First-principles data

gaseous TaF4(NCO) (name: tetrafluoro(isocyanato)tantalum) was studied in binary-encounter-Bethe (BEB) theory on G0W0 levels//ωB97X-D3(BJ) (remark: not checked against measurements), where its total electron-impact ionization cross section at 15 eV equals 0.273 Å², its total electron-impact ionization cross section at 20 eV equals 2.09 Å², its total electron-impact ionization cross section at 30 eV equals 6.00 Å², its total electron-impact ionization cross section at 50 eV equals 10.1 Å², its total electron-impact ionization cross section at 70 eV equals 11.9 Å² and its total electron-impact ionization cross section at 100 eV equals 12.6 Å².
Within rev-vdW-DF2//r2SCAN+rVV10, the reaction O-SiH2(NHtBu)* + H2O → O-SiH2(OH)* + tBuNH2 (co-reactant's ligand exchange; following O-H* + SiH2(NHtBu)2 → O-SiH2(NHtBu)* + tBuNH2; the grafted Si is bonded to two O of the surface) on hydroxylated (-111) surface of monoclinic HfO2, bearing 2.3 terminal and 2.3 bridging OH groups per square nanometre (1.31 nm² simulation cell) (remark: not checked against measurements) is found to have an adsorption energy before reaction (negative if bound) of -1.22 eV and a reaction energy (from the separated reactants to the separated products, at the best site found) of -0.51 eV.
the protolysis of Ti(CH3CH(CH3)O)4 by CH3OH in the gas phase, giving Ti(CH3CH(CH3)O)3(CH3O) and CH3CH(CH3)OH was studied in ωB97X-D3(BJ), where its reaction entropy at 298 K and 1 bar equals 23.9 J/(mol K) and its zero-point contribution to the reaction enthalpy equals 0.2 kJ/mol.
Within r2SCAN-D4//ωB97X-D3(BJ), the gas-phase dissociation MgCp2(NH3) → MgCp2 + NH3 (remark: not checked against measurements) is found to have a bond dissociation energy at 0 K of 0.36 eV.
the Si-N bond-breaking reaction in wet etching of silicon nitride (modeled as a Si(NHSiH3)F2-NHSiH3 cluster) by aqueous OH⁻ with N(CH3)4⁺ (microsolvated by 3 additional H2O, c(preassociated etchant) = 1 mol/L, associative path) was studied in PBE0-D3(BJ)/SMD//B3LYP-D4 (remark: this method missed its lab check; the change with temperature is unreliable; ωB97M-V's Si-N barriers are far below those from measured etch rates), where its log10 of the Eyring rate per bond in s⁻¹ (80 °C, 1 mol/L of preassociated etchant) equals 6.3.
AlH(CH3)2 adsorbed on Al-terminated θ-CuAl2(001) precovered with 9.6 Cl per nm² (1.46 nm² cell) was studied in RPBE//rev-vdW-DF2 (remark: the same calculation in rev-vdW-DF2 missed its lab check on clean surfaces; the surface itself rearranges; the layer rearranges into a higher form than its reference, and a lower one may exist; the layer has a lower arrangement that the search missed; may include a further rebuilding of the surface), where its adsorption energy (negative if bound) equals -0.37 eV.
Within r2SCAN+rVV10, the reaction Ga-O + HBr → Ga-Br + H-O of one molecule with one Ga-O bond in non-crystalline Ga2O3 (at one 1.79 Å bond selected for low transition-state and product energies, attacked Ga coordinated by 4 O, leaving O by 2 Ga, Ga–O–Ga angle 103°) (remark: this method missed its lab check on reaction energies; a learned potential made the glass; other bonds change too; the search is unsure in glasses with a metal; the molecule falls apart with no barrier; the attacked bond doesn't fully break) is found to have a reaction energy (from the free gas and the empty glass, negative if favourable) of -1.68 eV.
Within r2SCAN ΔSCF, an In atom (with a share of the trapped electrons; neighbours O at 2.15, 2.22, 2.30, 2.41 and 2.50 Å; nearest metal Ga at 2.80 Å; 1.76 Å from the defect) at an O vacancy holding one H (charge -1; as H on metal; the missing O was bonded to 1 In, 1 Ga and 1 Zn; nearest metals Ga at 1.5 Å, In at 1.8 Å, Zn at 2.1 Å, In at 3.6 Å and In at 3.6 Å) in amorphous multicomponent oxide with In, Ga and Zn cations in a mole ratio of 2:1:1 (remark: not checked against measurements; a learned potential made the glass; it may ionize in a larger cell; metals trap two of the electrons, and in HSE06 such forms are almost never as stable as charge +1; without the cell's charged background, about 0.2 eV higher per unit of positive charge) is found to have a core-level In 3d binding-energy shift (relative to its element's mean in the defect-free film) of -0.71 eV.
An N atom (bonded to 2 C and Ta, and to Ru of the surface; one of 2 alike) of intact adsorbed Ta(NMe2)5 on bare RuAl(110) surface (adsorption density 1.00 nm⁻²) was studied in RPBE ΔSCF on r2SCAN+rVV10 geometries (remark: not checked against measurements; at best metastable, as a reacted form is lower), where its core-level N 1s binding-energy shift (relative to N bonded to 2 C and Ta in gaseous Ta(NMe2)5, a mean over 5 such atoms, after adding the adsorbate-free surface's work function) equals 0.29 eV.
The reaction O(g) → O(surface) on InP(110) + 0.7 O/nm² (adsorbed on the bare surface) (in-plane supercell area: 1.47 nm2) was studied in rev-vdW-DF2//r2SCAN+rVV10 (remark: r2SCAN+rVV10 missed its lab check on metals; this coverage is unstable against its neighbours, or a lower structure was missed), where its mean reaction energy (from zero up to this coverage) equals -4.87 eV.
A Ga atom (bonded to 5 O; 3.51 Å from the defect) at interstitial H (charge -1; as H on metal; nearest metals Ga at 1.5 Å, Zn at 2.0 Å, Ga at 3.0 Å, Ga at 3.3 Å and Ga at 3.3 Å) in amorphous Ga-Zn mixed oxide with a molar Ga-to-Zn ratio of 5:1 was studied in LAK on r2SCAN geometries (remark: such values missed their lab check; a learned potential made the glass; usually not the lowest form at this charge; includes a lasting rearrangement of the glass), where its quadrupole coupling C_Q of ⁷¹Ga equals 7.4 MHz.
Within r2SCAN+rVV10, W replacing Hf near the interface of amorphous HfO2 on a single WSe2 layer (1.8 Å into the amorphous HfO2 from interface 1, at a site bonded to 5 O, Fermi level at the VBM of monolayer WSe2, against bcc W and hcp Hf) (remark: one site in one model; not checked against measurements) is found to have a formation energy (charge 0) of 5.88 eV.